Calculated properties

- Ir₂RuNb₃ [Cmmm]: r2SCAN meta-GGA maximum ρλ over the transport axes 6.97 ×10⁻¹⁶ Ω m²
- AlZnFe₁₄ [P4/mmm]: r2SCAN meta-GGA maximum ρλ over the transport axes 11.0 ×10⁻¹⁶ Ω m², spin polarisation of the current 68 %
- AuAg₂Cu [I4/mmm]: r2SCAN meta-GGA maximum ρλ over the transport axes 10.1 ×10⁻¹⁶ Ω m²
- AlHf₄GeN₂ [P-6m2]: r2SCAN meta-GGA maximum ρλ over the transport axes 24.8 ×10⁻¹⁶ Ω m²
- Pd₇Ca₂ [R-3m]: r2SCAN meta-GGA maximum ρλ over the transport axes 18.4 ×10⁻¹⁶ Ω m², spin polarisation of the current 5 %
- BiHfMg₁₄ [P-6m2]: r2SCAN meta-GGA maximum ρλ over the transport axes 27.8 ×10⁻¹⁶ Ω m²
- AlAuPd₄ [Cmmm]: r2SCAN meta-GGA maximum ρλ over the transport axes 17.3 ×10⁻¹⁶ Ω m²
- Sc₆CuSe₃S₂ [C2/m]: r2SCAN meta-GGA maximum ρλ over the transport axes 33.1 ×10⁻¹⁶ Ω m²
- Au₄Ca₂Sr [Immm]: r2SCAN meta-GGA maximum ρλ over the transport axes 23.7 ×10⁻¹⁶ Ω m²
- Nb2Mn3Ni [R-3m]: r2SCAN meta-GGA maximum ρλ over the transport axes 29.1 ×10⁻¹⁶ Ω m²
- Hf₅Mg₃ [Pmm2]: r2SCAN meta-GGA maximum ρλ over the transport axes 74.0 ×10⁻¹⁶ Ω m²
- MgLa₂P₂ [P4/mbm]: r2SCAN meta-GGA maximum ρλ over the transport axes 93.0 ×10⁻¹⁶ Ω m²
- Zn₅Au₄Mn [P4/mmm]: r2SCAN meta-GGA maximum ρλ over the transport axes 30.6 ×10⁻¹⁶ Ω m²
- Al₄Ga₄Mg₅ [I4/m]: r2SCAN meta-GGA maximum ρλ over the transport axes 16.0 ×10⁻¹⁶ Ω m²
- CoMn₂Ge [P4/mmm]: r2SCAN meta-GGA maximum ρλ over the transport axes 15.3 ×10⁻¹⁶ Ω m², spin polarisation of the current 88 %
- Bi₅Pt₂Ba₄ [P2/m]: r²SCAN+rVV10 maximum ρλ over the transport axes 56.6 ×10⁻¹⁶ Ω m²
- AgTe₂S [Cm]: r²SCAN+rVV10 maximum ρλ over the transport axes 121 ×10⁻¹⁶ Ω m²
- Zn₆Rh₅Ni [Immm]: r2SCAN meta-GGA maximum ρλ over the transport axes 11.0 ×10⁻¹⁶ Ω m²
- HfZr2Sn2 [P4/mbm]: r2SCAN meta-GGA maximum ρλ over the transport axes 23.4 ×10⁻¹⁶ Ω m²
- PtV₁₂Si₃ [Pmmm]: r2SCAN meta-GGA maximum ρλ over the transport axes 17.5 ×10⁻¹⁶ Ω m²
- Ag3Zn8 [C2/m]: r2SCAN meta-GGA maximum ρλ over the transport axes 14.2 ×10⁻¹⁶ Ω m²
- Ta₂GeC [R3m]: r2SCAN meta-GGA maximum ρλ over the transport axes 19.0 ×10⁻¹⁶ Ω m²
- ZnPd₃Ni [C2/c]: r2SCAN meta-GGA maximum ρλ over the transport axes 14.4 ×10⁻¹⁶ Ω m², spin polarisation of the current 63 %
- AlNi₇As₂Te₂ [I4/mmm]: r2SCAN meta-GGA maximum ρλ over the transport axes 76.4 ×10⁻¹⁶ Ω m²
- In₈FeSc₂ [P4/mmm]: r2SCAN meta-GGA maximum ρλ over the transport axes 26.9 ×10⁻¹⁶ Ω m²
- Zr₂Ba₃S₆ [R-3c]: r²SCAN+rVV10 maximum ρλ over the transport axes 143 ×10⁻¹⁶ Ω m²
- Nb5Cu4Ge4 [I4/m]: r2SCAN meta-GGA maximum ρλ over the transport axes 37.4 ×10⁻¹⁶ Ω m²
- Fe₄Zr₃Si₄ [Immm]: r2SCAN meta-GGA maximum ρλ over the transport axes 52.5 ×10⁻¹⁶ Ω m²
- SnAu₄Mg₂ [C2/m]: r2SCAN meta-GGA maximum ρλ over the transport axes 17.9 ×10⁻¹⁶ Ω m²
- CuZr₃S [Cmcm]: r2SCAN meta-GGA maximum ρλ over the transport axes 26.5 ×10⁻¹⁶ Ω m²
- Al₂Zn₂La [P4/nmm]: r2SCAN meta-GGA maximum ρλ over the transport axes 21.4 ×10⁻¹⁶ Ω m²
- TaSnSe₂ [C2]: r2SCAN meta-GGA maximum ρλ over the transport axes 44.2 ×10⁻¹⁶ Ω m²